When TiNbS4 (titanium niobium sulfide) (space group P2/m, no. 10) is calculated with r2SCAN+rVV10, the spin polarisation of the current, negative for the minority spin is 0.00 %, the root-mean-square Fermi velocity is 4.74 10⁵ m/s, the lowest plasma frequency of any direction is 1.27 eV, the resistivity times mean free path is 20.5 10⁻¹⁶ Ω m², the resistivity times mean free path, along the best axis is 12.9 10⁻¹⁶ Ω m² and the resistivity times mean free path, along the worst axis is 138.2 10⁻¹⁶ Ω m².
When ordered Mg0.5Cd0.5In (space group I4/mmm, no. 139) is calculated with r2SCAN+rVV10, the spin polarisation of the current, negative for the minority spin is 0.00 %, the root-mean-square Fermi velocity is 14.05 10⁵ m/s, the lowest plasma frequency of any direction is 8.43 eV, the resistivity times mean free path is 8.4 10⁻¹⁶ Ω m², the resistivity times mean free path, along the best axis is 7.8 10⁻¹⁶ Ω m² and the resistivity times mean free path, along the worst axis is 10.0 10⁻¹⁶ Ω m².
When the W-Al compound WAl (space group P4/nmm, no. 129) is calculated with r2SCAN meta-GGA, the spin polarisation of the current, negative for the minority spin is 0.00 %, the lowest plasma frequency of any direction is 2.99 eV, the highest plasma frequency of any direction is 5.18 eV, the resistivity times mean free path is 14.0 10⁻¹⁶ Ω m², the resistivity times mean free path, along the best axis is 11.0 10⁻¹⁶ Ω m² and the resistivity times mean free path, along the worst axis is 30.5 10⁻¹⁶ Ω m².
We ran r2SCAN+rVV10 on Ca6PdSi2 (calcium palladium silicide) (space group P-62m, no. 189) and found that its spin polarisation of the current, negative for the minority spin is 20 %, its root-mean-square Fermi velocity is 1.67 10⁵ m/s, its lowest plasma frequency of any direction is 1.18 eV, its resistivity times mean free path is 41.8 10⁻¹⁶ Ω m², its resistivity times mean free path, along the best axis is 32.7 10⁻¹⁶ Ω m² and its resistivity times mean free path, along the worst axis is 48.6 10⁻¹⁶ Ω m².
We ran r2SCAN meta-GGA on B2 AlIr and found that its spin polarisation of the current, negative for the minority spin is 0.00 %, its lowest plasma frequency of any direction is 4.38 eV, its highest plasma frequency of any direction is 4.38 eV, its resistivity times mean free path is 23.9 10⁻¹⁶ Ω m², its resistivity times mean free path, along the best axis is 23.9 10⁻¹⁶ Ω m² and its resistivity times mean free path, along the worst axis is 23.9 10⁻¹⁶ Ω m².
When Cu2In3Ge (copper indium germanide) (space group P-4m2, no. 115) is calculated with r2SCAN meta-GGA, the spin polarisation of the current, negative for the minority spin is 0.00 %, the lowest plasma frequency of any direction is 6.41 eV, the highest plasma frequency of any direction is 7.05 eV, the resistivity times mean free path is 11.6 10⁻¹⁶ Ω m², the resistivity times mean free path, along the best axis is 11.1 10⁻¹⁶ Ω m² and the resistivity times mean free path, along the worst axis is 12.7 10⁻¹⁶ Ω m².
We ran r2SCAN meta-GGA on Rh2Si (rhodium silicide) (space group Fm-3m, no. 225) and found that its spin polarisation of the current, negative for the minority spin is 0.00 %, its lowest plasma frequency of any direction is 7.90 eV, its highest plasma frequency of any direction is 7.90 eV, its resistivity times mean free path is 6.4 10⁻¹⁶ Ω m², its resistivity times mean free path, along the best axis is 6.4 10⁻¹⁶ Ω m² and its resistivity times mean free path, along the worst axis is 6.4 10⁻¹⁶ Ω m².
We ran r2SCAN+rVV10 on AgTe3 (silver telluride) (space group R-3m, no. 166) and found that its spin polarisation of the current, negative for the minority spin is 0.00 %, its root-mean-square Fermi velocity is 9.44 10⁵ m/s, its lowest plasma frequency of any direction is 6.16 eV, its resistivity times mean free path is 10.9 10⁻¹⁶ Ω m², its resistivity times mean free path, along the best axis is 8.3 10⁻¹⁶ Ω m² and its resistivity times mean free path, along the worst axis is 12.9 10⁻¹⁶ Ω m².
We ran r2SCAN+rVV10 on IrSi2 (space group Fm-3m) and found that its spin polarisation of the current, negative for the minority spin is 0.00 %, its root-mean-square Fermi velocity is 8.97 10⁵ m/s, its lowest plasma frequency of any direction is 6.57 eV, its resistivity times mean free path is 10.6 10⁻¹⁶ Ω m², its resistivity times mean free path, along the best axis is 10.6 10⁻¹⁶ Ω m² and its resistivity times mean free path, along the worst axis is 10.6 10⁻¹⁶ Ω m².
We ran r2SCAN+rVV10 on CuHgZn (space group Imma) and found that its spin polarisation of the current, negative for the minority spin is 0.00 %, its root-mean-square Fermi velocity is 11.61 10⁵ m/s, its lowest plasma frequency of any direction is 6.88 eV, its resistivity times mean free path is 12.1 10⁻¹⁶ Ω m², its resistivity times mean free path, along the best axis is 11.4 10⁻¹⁶ Ω m² and its resistivity times mean free path, along the worst axis is 13.0 10⁻¹⁶ Ω m².
When Ca3NiN (space group Cmcm) is calculated with r2SCAN meta-GGA, the spin polarisation of the current, negative for the minority spin is 0.00 %, the lowest plasma frequency of any direction is 2.27 eV, the highest plasma frequency of any direction is 4.63 eV, the resistivity times mean free path is 22.7 10⁻¹⁶ Ω m², the resistivity times mean free path, along the best axis is 11.9 10⁻¹⁶ Ω m² and the resistivity times mean free path, along the worst axis is 45.1 10⁻¹⁶ Ω m².
When Pd2Rh2Sr5Ge4H5F (space group I-4m2, no. 119) is calculated with r2SCAN meta-GGA, the spin polarisation of the current, negative for the minority spin is 0.00 %, the lowest plasma frequency of any direction is 0.04 eV, the highest plasma frequency of any direction is 2.93 eV, the resistivity times mean free path is 36.1 10⁻¹⁶ Ω m², the resistivity times mean free path, along the best axis is 24.1 10⁻¹⁶ Ω m² and the root-mean-square Fermi velocity is 3.72 10⁵ m/s.
We ran r2SCAN meta-GGA on Sc2CF (space group P4/mmm, no. 123) and found that its spin polarisation of the current, negative for the minority spin is 0.00 %, its lowest plasma frequency of any direction is 4.20 eV, its highest plasma frequency of any direction is 4.64 eV, its resistivity times mean free path is 13.2 10⁻¹⁶ Ω m², its resistivity times mean free path, along the best axis is 13.0 10⁻¹⁶ Ω m² and its resistivity times mean free path, along the worst axis is 13.4 10⁻¹⁶ Ω m².
When the Y-Th-Ru compound Y2ThRu6 (space group R-3m, no. 166) is calculated with r2SCAN meta-GGA, the spin polarisation of the current, negative for the minority spin is 9 %, the lowest plasma frequency of any direction is 1.80 eV, the highest plasma frequency of any direction is 2.87 eV, the resistivity times mean free path is 20.2 10⁻¹⁶ Ω m², the resistivity times mean free path, along the best axis is 16.8 10⁻¹⁶ Ω m² and the resistivity times mean free path, along the worst axis is 33.7 10⁻¹⁶ Ω m².
When Mg2HfB6 (space group P6/mmm) is calculated with r2SCAN meta-GGA, the spin polarisation of the current, negative for the minority spin is 0.00 %.
We ran r2SCAN meta-GGA on Ba4Bi3O11 (barium bismuth oxide) (space group Amm2, no. 38) and found that its spin polarisation of the current, negative for the minority spin is 0.00 %, its lowest plasma frequency of any direction is 0.30 eV, its highest plasma frequency of any direction is 1.60 eV, its resistivity times mean free path is 83.1 10⁻¹⁶ Ω m², its resistivity times mean free path, along the best axis is 56.4 10⁻¹⁶ Ω m² and its root-mean-square Fermi velocity is 2.77 10⁵ m/s.